reaction CpH* → (Cp)* + H* on Si-terminated ZrSi2(021) (axes c < a < b) | rev-vdW-DF2 | C–H distance in the transition state, breaking bond: 1.41 Å | magnitude of the TS imaginary frequency with the slab atoms held fixed: 1040 cm^-1 | net adsorbate charge at the transition state from Bader analysis: -0.75 e | ZPVE correction to the forward barrier height: -0.18 eV
α-quartz O2Si, Si-site Cr (Cr_Si), charge -1, spin 3/2, about C2 symmetry, nucleus: O with 1 Si at 1.58 Å and 1 Cr at 1.83 Å, 1.83 Å from the atom with the most spin, mean of 2 alike | HSE | ¹⁷O HFC principal value Aii (lowest in magnitude): -0.04 MHz | oxygen-17 hyperfine interaction tensor eigenvalue with the middle absolute value: -0.46 MHz | largest-magnitude principal value of the ¹⁷O hyperfine tensor: 5.46 MHz | core spin-polarisation contribution to A_iso(¹⁷O): 0.95 MHz
H/O/TiN(111) with a full O layer on the next-layer N sites and an H:O ratio of 1:3, H sitting on O, bis(cyclopentadienyl)dimethylhafnium adsorbed, slab cell with a surface area of 0.93 nm² | rev-vdW-DF2//r2SCAN+rVV10 (remark: not checked against measurements) | molecular adsorption energy (negative if bound): -0.86 eV
HfO2 [Pca21], H–H defect pair (H_i–H_i), charge +1, spin 1/2, about C1 symmetry, nucleus: Hf with 7 O at 2.03 to 2.27 Å, 4.65 Å from the atom with the most spin | DD-PBE0 on HSE06 geometries (remark: hardly checked against measurements for such a metal; this charge is never the stable one; the electron may be partly the host's own; the orbital term is left out, and may be large; the isotropic part lacks core polarization) | A_iso(¹⁷⁷Hf): 23.1 MHz | axial part (A∥ − A_iso)/2 of the ¹⁷⁷Hf hyperfine tensor: 0.74 MHz
a free-standing (111) film of 5 cation layers cut from polar orthorhombic (Pca21) Hf0.5Zr0.5O2, polar axis c, Hf and Zr in alternate planes, with 1 × (F⁻ added on the positive face and O replaced by F on the negative face) per 45 Å² cell | r2SCAN+rVV10 (remark: not checked against measurements) | cation-plane spacing d(1–2), numbered inwards from the face at the positive end of the polarisation: 2.955 Å | cation-plane spacing d(2–3), numbered inwards from the face at the positive end of the polarisation: 2.944 Å | cation-plane spacing d(3–4), numbered inwards from the face at the positive end of the polarisation: 2.952 Å | cation-plane spacing d(4–5), numbered inwards from the face at the positive end of the polarisation: 2.937 Å
CoSi2 [Fm-3m], Co-site Mn (Mn_Co) | GGA-PBEsol (remark: not checked against measurements) | defect formation energy relative to the lowest-energy Mn site at the Co-rich limit where a native defect becomes spontaneous: 1.33 eV | defect formation energy relative to the lowest-energy Mn site at the Si-rich limit where a native defect becomes spontaneous: 0.47 eV | E_f − E_f,min for Mn sites at mid-range chemical potentials: 0.90 eV
amorphous InGaZnO4 (a-InGaZnO4), O atom (bonded to 1 In and 2 Ga; 3.21 Å from the defect) at interstitial H (charge -1; as a hydroxyl; nearest metals Zn at 2.2 Å, Zn at 2.4 Å, In at 2.8 Å, Ga at 2.9 Å and Zn at 3.1 Å) | r²SCAN (remark: such values missed their lab check; a learned potential made the glass; metals trap two of the electrons, and in HSE06 such forms are almost never as stable as charge +1; includes a lasting rearrangement of the glass) | ¹⁷O quadrupolar coupling constant C_Q: 6.14 MHz | quadrupole asymmetry parameter η: 0.27
otherwise H-passivated Si(001)-2×1 surface with rebonded SB steps, reaction Cl* + H* → HCl(g) (recombinative desorption) at the two atoms of the upper terrace's last dimer (Si-Cl and Si-H), lateral cell area of 4.73 nm² | transition-state theory on HSE06-D3(BJ)//r2SCAN+rVV10 (remark: r2SCAN+rVV10 missed its lab check on barriers; a bare dimer is flat rather than buckled in some state; the products lie above the transition state) | log10(k/s⁻¹) at 400 °C: -5.6 | log10(k/s⁻¹) at 600 °C: -1.1 | log10(k/s⁻¹) at 800 °C: 1.7 | log10(k/s⁻¹) at 1000 °C: 3.6
gaseous CHBr, name: bromomethylene | ωB97X-D3(BJ) (remark: a ground state's spin is unsure) | distance between C and H: 1.106 Å | distance between C and Br: 1.840 Å | ∠Br–C–H: 104 °
*MoF6 → *MoF5 + *F on Mo(110) predosed with fluorine to 10.7 atoms nm⁻², lateral cell area: 1.12 nm² | harmonic transition-state theory on optB88-vdW//rev-vdW-DF2 (remark: the same calculation in rev-vdW-DF2 missed its lab check on clean surfaces' barriers; the layer rearranges into a higher form than its reference, and a lower one may exist; the layer has a lower arrangement that the search missed; DFT didn't follow the whole path; may be too fast, as any rise to the separated fragments isn't counted) | decadic logarithm of the forward rate coefficient in s⁻¹ at 200 °C: 8.8 | decadic logarithm of the forward rate coefficient in s⁻¹ at 300 °C: 9.3 | decadic logarithm of the forward rate coefficient in s⁻¹ at 400 °C: 9.7
monoclinic ZrO2 [P21/c], Te on O's site, on the O site with 3 Zr neighbours at a mean 2.09 Å, net spin 1 μB at charge +1 and 0 μB at charge 0 | DD-r2SCAN (remark: it has rearranged away from the named sites; one charge is never the lowest (negative U); the host also self-traps holes; such barriers missed their lab check, and real ones can be far lower) | Marcus barrier for valence-band hole capture by the 0 charge state: 0.88 eV
F on O's site in a stack of amorphous HfO2 and amorphous SiO2 between TiN(001) electrodes with 1.7 more O per nm², interface 2 (electrode/a-SiO2), 2.1 Å from the electrode's outer plane, site bound to 1 Si + 1 Ti, 8.6×10¹³ /cm² | HSE (remark: one site in one model; not checked against measurements) | formation energy with EF at the electrode Fermi level, relative to F2 and O2 molecules: -0.09 eV
single Ti atom on free-standing pristine h-BN monolayer | rev-vdW-DF2 on r2SCAN+rVV10 geometries (remark: the same calculation in r2SCAN+rVV10 missed its lab check) | adsorption energy at the most stable site, relative to the isolated atom (positive = bound): 0.91 eV | saddle-point energy for passing through, measured from the free-atom limit: 3.38 eV
amorphous Al2O3, one H2 molecule, at one cell's lowest site, centred 2.5 Å from the nearest atom of the undisturbed glass, closest contact H to O 2.28 Å, at rest | r2SCAN+rVV10 (remark: a learned potential made the glass) | highest harmonic frequency of the guest (host atoms fixed): 4380 cm^-1 | guest harm. vib. freq. (2nd highest, glass fixed): 600 cm^-1 | harmonic wavenumber ν̃ of the 3rd highest guest mode in a rigid glass matrix: 480 cm^-1 | 4th largest harmonic wavenumber of the guest species with the host immobilized: 410 cm^-1 | 5th largest harmonic wavenumber of the guest species with the host immobilized: 360 cm^-1 | 6th largest harmonic wavenumber of the guest species with the host immobilized: 320 cm^-1
loss of one H atom from adsorbed SiH3CH2CHCH2 to the surface, forming SiH2CH2CHCH2* and H*, on Si-terminated NiSi2(111) | RPBE//rev-vdW-DF2 (remark: not checked against measurements) | reaction energy with each species adsorbed separately: -0.43 eV
Ir/1T-HfSe2 monolayer with one upper-face Se monovacancy (one Ir atom, no substrate) | HSE06+rVV10 on r2SCAN+rVV10 geometries (remark: the same calculation in r2SCAN+rVV10 missed its lab check; may not be converged) | saddle-point energy for passing through, measured from the free-atom limit: -5.57 eV | relative energy of the pass-through transition state (zero: adatom on pristine sheet): -0.78 eV
the gas-phase dissociation C2F3I⁻ → CFICF + F⁻, parent molecule: trifluoroiodoethylene | ωB97M-V//ωB97X-D3(BJ) (remark: not checked against measurements) | ΔE_diss(0 K): 3.09 eV
clean Ru(0001) surface, reaction [C4H10O3P]H* + HfCl4 → [C4H10O3P]HfCl3* + HCl at a full inhibitor layer of butylphosphonic acid (bound by BuPO3H2 → PC4H10O3* + ½ H2; 5.7 per nm²), slab cell with a surface area of 1.57 nm² | rev-vdW-DF2//r2SCAN+rVV10 (remark: not checked against measurements; a higher saddle may lie on the way; an unconfirmed saddle; the reference layer relaxed to a lower form) | transition-state level, with the zero of energy at the separated reactants: 0.91 eV | activation barrier from the adsorbed state: 1.30 eV
β-N4Si3, P–P defect pair (P_Si–P_Si), defect charge -2, C1 point symmetry | r²SCAN (remark: further local modes may be missing) | minimum P-N bond distance at the defect site: 1.532 Å | total spin moment m_spin: 0 Bohr magnetons
gas-phase reaction [Sc(NCO)3]2 → 2 Sc(NCO)3 | a collision-limit estimate on ωB97M(2)//PBE0-D3(BJ) (remark: not checked against measurements) | common logarithm of an upper bound on the high-pressure-limit rate constant in s⁻¹ at 200 °C: -6.5 | common logarithm of an upper bound on the high-pressure-limit rate constant in s⁻¹ at 300 °C: -1.9 | common logarithm of an upper bound on the high-pressure-limit rate constant in s⁻¹ at 400 °C: 1.3
initially bare W(110), after adsorbing 21.2 O per nm², reaction 1/2 O2(g) → O(surface), 0.85 nm² cell | r2SCAN+rVV10 (remark: this method missed its lab check; a rebuilt layer, which a real surface needn't reach; this coverage is unstable against its neighbours, or a lower structure was missed) | mean ΔE_rxn from zero up to this coverage: -3.65 eV | average reaction energy from 14.2 per nm² to this coverage: -2.47 eV
first intermediate in the aqueous cleavage of the Ge-Ge bond of Ge(GeH3)(OH)2-GeH3 (a cluster model of germanium) by H3PO4, 3 further explicit waters, etchant at 1 mol/L, associative path; at this point: adduct | ωB97M-V/SMD//B3LYP-D4 | Ge–Ge(leaving group) Wiberg bond index: 0.86 | q_IAO(central Ge): 0.98 e | IAO charge on the leaving Ge: 0.17 e
Zn + Se system (two neutral atoms in free space), lowest state found, head-on (180° c.m. scattering), c.m. energies | scalar-relativistic MP2 (remark: not checked against measurements) | minimum approach distance at an energy of 1 eV: 1.751 Å | minimum approach distance at an energy of 3 eV: 1.652 Å | minimum approach distance at an energy of 10 eV: 1.472 Å | minimum approach distance at an energy of 30 eV: 1.256 Å | minimum approach distance at an energy of 100 eV: 1.005 Å | minimum approach distance at an energy of 300 eV: 0.799 Å
w-ZnO:Be with Be at 25% of cation sites, (0001) film, εxx = εyy = -1%, single SQS cell (Zn36Be12O48), single ferroelectric domain | r2SCAN+rVV10 (remark: not checked against measurements) | elastic modulus C11: 251 GPa | elastic modulus C12: 140 GPa | elastic modulus C13: 120 GPa | elastic modulus C33: 266 GPa | elastic modulus C44: 49 GPa
B33 HfPt [Cmcm], axes a < c < b | r2SCAN + Boltzmann transport with electron-phonon scattering (remark: this method missed its lab check; the lattice has imaginary phonons at 295 K in one or more functionals) | a-axis phonon-limited resistivity at 295 K: 13.4 micro-ohm cm | electrical resistivity due to phonon scattering at 295 K, current along b: 27.5 micro-ohm cm | c-axis phonon-limited resistivity at 295 K: 22.2 micro-ohm cm | electron-phonon resistivity ρe-ph at 295 K (inverse of the orientationally averaged conductivity): 19.2 micro-ohm cm | carrier mean free path of the electrons at 295 K, as the ρλ product over the electron-phonon resistivity: 8.79 nm
amorphous 2:1:3 indium-gallium-zinc oxide, O atom (bonded to 1 In, 1 Ga and 1 Zn; 3.04 Å from the defect) at interstitial H (charge -1; as a hydroxyl; nearest metals Zn at 2.4 Å, Zn at 2.5 Å, In at 2.6 Å, In at 2.6 Å and In at 2.7 Å) | r²SCAN (remark: such values missed their lab check; a learned potential made the glass; metals trap two of the electrons, and in HSE06 such forms are almost never as stable as charge +1; includes a lasting rearrangement of the glass) | ¹⁷O quadrupolar coupling constant C_Q: -5.32 MHz | quadrupole asymmetry parameter η: 0.77
amorphous In-Ga-Zn oxide (In:Ga:Zn = 2:1:2), Ga atom (with a share of the trapped electrons; neighbours O at 1.91, 1.99 and 2.05 Å; nearest metal In at 3.09 Å; 1.56 Å from the defect) at an O vacancy holding one H (charge -1; as H on metal; the missing O was bonded to 3 In and 1 Ga; nearest metals Ga at 1.6 Å, In at 2.2 Å, In at 2.4 Å, In at 2.5 Å and Ga at 3.4 Å) | LAK ΔSCF on r2SCAN geometries (remark: not checked against measurements; a learned potential made the glass; the structure isn't a minimum in HSE06; it may ionize in a larger cell; metals trap two of the electrons, and in HSE06 such forms are almost never as stable as charge +1; without the cell's charged background, about 0.2 eV higher per unit of positive charge) | Ga 2p XPS binding energy shift vs. the mean over Ga atoms in the defect-free film: -0.63 eV
SrZrO3 crystallized in a perovskite lattice, Pnma phase, (111) film biaxially strained by 0% | r2SCAN+rVV10 (remark: not checked against measurements) | average bond length dav of Sr: 2.674 Å | shortest bond distance involving strontium: 2.513 Å | effective number of neighbours coordinating strontium: 7.8 | largest deviation of Sr from its ideal lattice site: 0.18 Å | average bond length dav of Zr: 2.098 Å | shortest bond distance involving zirconium: 2.095 Å
the aqueous equilibrium [Ti(OH)4(H2O)2] + C8H6O4 ⇌ [Ti(C8H5O4)(OH)3(H2O)2] + H2O, ligand, in any protonation state: phthalate | PBE0-D3(BJ)/SMD//B3LYP-D4 with no outer waters (remark: not checked against measurements, and ωB97M-V/SMD's mean absolute error on binding constants is 8.1 log units) | log K at 25 °C: 6.2
Cu [Fm-3m], relaxed [111] tensile loading at a fixed hydrostatic pressure of −2 GPa, stress and strain measured from equilibrium at that pressure | r²SCAN | strain enthalpy at 1% tensile strain: 0.8 meV/atom | strain enthalpy at 2.5% tensile strain: 4.7 meV/atom | strain enthalpy at 5% tensile strain: 18.0 meV/atom | strain enthalpy at 7.5% tensile strain: 38.5 meV/atom | strain enthalpy at 10% tensile strain: 64.5 meV/atom
rock-salt MgO, Mg-site Cr (Cr_Mg), net charge: +1, unpaired electrons: 3, free-carrier scattering omitted | HSE06 (partly with r2SCAN force constants) + T-matrix and Boltzmann transport (remark: the same calculation in r2SCAN missed its lab check on dopants that give free carriers; the defect's scattering is probably a little low; leaves out scattering by the defect's spin or reorientation) | defect concentration giving ΔκL/κL,0 = −10% at 300 K: 1.1e+20 cm⁻³
gas-phase ion-pair formation e⁻ + Hf(NMe2)3(OMe) → Hf(NMe2)3⁺ + OCH3⁻ + e⁻ | B2GP-PLYP-D3(BJ)//ωB97X-D3(BJ) (remark: not checked against measurements) | thermodynamic threshold (T = 0 K): 9.03 eV